[OFR2] Lu2NAs (R-3m): density of states within about 0.4 eV of the Fermi level = 0.167 states/eV per atom
[DFT-HSE06] CoPb2 (I4/mcm): density of states within about 0.4 eV of the Fermi level = 0.484 states/eV per atom